Simulation summary

| Formula | Space group | Case | Functional | Calculated band gap [eV] | measured |
|---|---|---|---|---|---|
| ilmenite-type zinc metasilicate (11-20) | - | thickness t = 7.1 Å | HSE | 4.7 | - |
| ScInS3 | P2_1/m | atomically thin sheet, 1 monolayer | HSEsol | 2.9 | - |
| MgLiCuSiSTe3 | P1 | - | PBE0 | 2.7 | - |
| PdCu4Zn5 (110) | P4/mmm | thickness t = 4.2 Å | r²SCAN | 0.0 | - |
| AgSn2Bi (001) | P2_1/m | thickness t = 11.1 Å | HSE | 0.0 | - |
| GaAlGe | - | (110)-oriented film, about 11 Å thick, orientation given in the ordered crystal's axes, with indium in place of the outermost aluminum | HSE | 0.0 | - |
| CoPtB2 | C2/m | - | HSEsol+SOC | 0.0 | - |
| BaMg | - | (101)-oriented film, approximately 12 Å thick, with Ca on the outermost Ba sites | HSEsol+SOC | 0.0 | - |
| CsLiAg2Br4 | I222 | - | HSE | 3.4 | - |
| Ca2MgRh2 (100) | P4/mbm | thickness t = 13.9 Å | HSE | 0.0 | - |
| Sc2CuGa2 | P4/mbm | - | HSE | 0.0 | - |
| ThAsS (100) | P4/nmm | thickness t = 9.9 Å | HSE | 0.0 | - |
| SrGa6 (101) | P4/nbm | thickness t = 9.5 Å | GGA-PBEsol | 0.0 | - |
| MgTi2C | P63/mmc | (11-20) surface, 7.7 Å film | HSE | 0.0 | - |
| Mn2Zr2CGe2 (100) | I4/mmm | thickness t = 7.6 Å | HSE | 0.0 | - |
| weissbergite (thallium antimony sulfide) | - | - | sX-LDA | 1.7 | band gap = 1.67 eV (direct) |